* Rb2Y2NpS6 [C2/m]: r2SCAN+rVV10 conduction-band effective mass 4.50 m_0